First-principles data

SnPd3RhTe (space group Pmn21, No. 31) | r2SCAN+rVV10 | density: 10.64 g/cm3 | signed distance to the hull of all other phases (positive above): 111 meV per atom | E_coh per atom: 4.56 eV atom⁻¹ | electronic density of states at the Fermi level N(EF): 0.40 per eV per atom
LiOH·H2O (space group C2221) | r2SCAN+rVV10 | formation energy: -1.38 eV atom⁻¹; vs expt.: LiOH(H2O) (monoclinic, C2/m): formation enthalpy = -791 kJ/mol, or -1.37 eV/atom
InAsP6 (space group R3m, No. 160) | r2SCAN+rVV10 | calculated bandgap energy: 0.00 eV
SiC2H4F4 (space group P-1, No. 2) | r2SCAN+rVV10 | self-trapped hole (STH) binding energy: 0.39 eV | depth of the in-gap state of the self-trapped hole: 0.97 eV | activation energy for hole hopping: 0.00 eV
kesterite-type SnMgCu2Se4, (101) face | DFT (r2SCAN) | surface formation energy: 0.44 J m⁻²
WTa7Si16 (space group F222, No. 22), (103) face | DFT (r2SCAN) | surface formation energy: 1.93 J m⁻²
NaLaCuH5 (space group Ama2) | hybrid DFT (HSE06) | calculated Eg^dir: 1.52 eV | calculated fundamental gap including spin–orbit effects: 1.52 eV
Nb2Ga2GeSi (space group Pmma) | DFT (r2SCAN) | net spin moment: 0.00 μB/atom
SnCa3Te4 (space group I4/mmm, No. 139) | r2SCAN+rVV10 | density: 4.85 g/cm3 | signed distance to the hull of all other phases (positive above): 13 meV per atom | E_coh per atom: 4.02 eV atom⁻¹
Tm13Te20 (space group P2/m, No. 10) | r2SCAN+rVV10 | formation energy: -1.58 eV atom⁻¹
Ga3AsSe3 (space group Pc) | hybrid DFT (HSE06) | calculated bandgap energy: 1.78 eV; vs expt.: Ga2.25As0.75Se2.25 (alloy, sphalerite, F-43m): band gap = 1.7 eV (conductivity and Hall vs temperature)
Zn2HgSi3As6 (space group Fdd2, No. 43) | DFT (r2SCAN) | ionisation energy of a hydrogen-like donor: 5.1 meV | hydrogenic donor radius: 96.8 Å | static permittivity εs in the screened Coulomb potential of a point charge: 14.6